Computed values

| crystal | case | functional | remark | result |
|---|---|---|---|---|
| Si0.5Ge0.5(100)-2×1 capped with one H per dimer atom | etch step (*Ge)Ge(OH)3 + H2O(g) → *GeH + Ge(OH)4(g) (H2O breaking the last Ge-Ge back bond; once the site has reacted with 2 H2O), periodic surface cell, 1.22 nm² in area | r2SCAN+rVV10 | one random arrangement of the alloy | zero-point energy correction to the activation barrier, relative to the adsorbed state -0.01 eV; zero-point correction to the apparent activation barrier, measured from the separated reactants 0.10 eV; zero-point correction to the adsorption energy before reaction 0.1 eV; ZPVE correction to ΔE_rxn (separated products relative to separated reactants) -0.03 eV |
| hydroxylated α-cristobalite SiO2(101) with 4.9 single silanols per nm² | reaction O-AlEt2* → O-Al(CH2CH2)* + C2H6 (hydrogen transfer between ligands; following O-H* + AlEt3 → O-AlEt2* + C2H6; the grafted Al is bonded to one O and one OH of the surface), slab model with a 1.63 nm² lateral cell | r2SCAN+rVV10 | - | E_ZPE(TS) − E_ZPE(initial state) -0.15 eV; zero-point correction to ΔE_rxn, to the separated products -0.08 eV |
| otherwise Cl-covered Si(001)-2×1 | reaction AsH2C(CH3)3(g) → AsHC(CH3)3* + H* (dissociative adsorption) at the two atoms of one dimer (bare Si and bare Si), 2.36 nm² cell | r2SCAN+rVV10 | - | zero-point correction to the barrier height measured from the adsorbed reactants -0.08 eV; zero-point energy of the transition state relative to that of the isolated reactants -0.04 eV; zero-point energy correction to the adsorption energy before reaction 0.03 eV; zero-point correction to the reaction energy (from the separated reactants to the product) 0.02 eV |
| Ge(100)-(2×1), with one H on each dimer atom | etch step (*Ge)2(*GeH)GeF + HCl(g) → (*Ge)(*GeH)GeClF + *GeH (HCl breaking the Ge-Ge back bond), 1.28 nm² cell | r2SCAN+rVV10 | - | ΔZPE‡ (relative to the adsorbed state) -0.09 eV; ZPE(TS) − ZPE(separated reactants) -0.04 eV; ZPE correction to the reactant adsorption energy 0.05 eV; ZPE correction to ΔE_rxn (product relative to separated reactants) 0.04 eV |
| otherwise H-capped (000-1) surface of the 4H polytype of SiC | reaction H(g) + CH3* → CH4(g) (abstraction by a radical) at a surface C atom, H adsorbed on a neighboring C atom, simulation cell of 0.98 nm² | r2SCAN+rVV10 | - | zero-point correction to the barrier height measured from the adsorbed reactants 0.04 eV; zero-point energy of the transition state relative to that of the isolated reactants 0.05 eV; zero-point energy correction to the adsorption energy before reaction 0.02 eV; ZPE contribution to ΔE_rxn (separated products relative to separated reactants) 0.16 eV |